First-principles data

| Formula | Space group | Case | Functional | Remark | Result |
|---|---|---|---|---|---|
| Ba5Ga5Cd | P-6m2 | - | PBEsol | - | density of states within about 0.4 eV of the Fermi level 0.640 states/eV per atom |
| NbFeSb | P63mc | - | SevenNet-0 (machine-learned potential) | - | bulk modulus 149 GPa |
| PbZnTe2 | P4/mmm | - | r2SCAN | doubtful | lattice constant c 13.49 Å |
| FeCu12In3 | P4/mmm | +3% uniaxial strain along [100] | HSE06 | doubtful: the run may have ended in a false, metastable or unconverged electronic or spin state | density of states within about 0.4 eV of the Fermi level 0.259 states/eV per atom; spin polarisation near the Fermi level -15.30 %; largest spin moment on one atom 3.059 μB |